Computed values

Mg4Ag3PtSb4 in P-43m by r2SCAN-L (remark: doubtful) -> E<sub>mix</sub> (ref. MgPtSb and MgAgSb, both F-43m) -5.106 meV atom⁻¹